titanium niobium nitride (Ti₆NbN₇) (R-3m, rhombohedral), uniaxial strain ε = -1.5% along [0001] by GGA-PBE -> theoretical band-gap energy 0.0 eV
Cl4 Cs6 O1 (R-3c, rhombohedral), uniaxial strain ε = +2% along [0001] by GGA-PBE -> theoretical band-gap energy 2.3 eV
indium gallium aluminum antimonide (In₃Ga₂AlSb₆) (C2, monoclinic) by GGA-PBEsol -> theoretical band-gap energy 0.0 eV
titanium tin selenide (TiSnSe₄), 2D sheet by HSE03 -> theoretical band-gap energy 0.0 eV
Ge2 Si1 W1 (P-4m2, tetragonal) by LDA -> theoretical band-gap energy 0.0 eV
Cl1 Li4 P1 (R-3m, rhombohedral), (0001) in-plane biaxial strain of -1.5% by LDA (VWN) -> theoretical band-gap energy 0.5 eV
As1 F1 Mn1 Zn1 (P3m1, trigonal), external pressure of 6 GPa by GGA-PBE -> theoretical band-gap energy 0.0 eV
Li2O (Fm-3m), +2% biaxial strain in the (111) plane by HSE06@PBE -> theoretical band-gap energy 6.6 eV [experimental value: unstrained Li2O (Fm-3m): band gap = 8.0 eV (single crystal)]
thorianite (ThO₂) by r2SCANh+SOC -> theoretical band-gap energy 5.8 eV [experimental value: band gap = 5.75 eV]
O6 Si2 Sn1 (C2, monoclinic) by PBE0@PBE -> theoretical band-gap energy 5.8 eV
hafnium molybdenum nitride (HfMoN) (P3m1, trigonal) by WC -> theoretical band-gap energy 0.0 eV
Cl2 O1 Sr2 (Cmmm, orthorhombic), external pressure of 6 GPa by HSE06@PBE -> theoretical band-gap energy 4.9 eV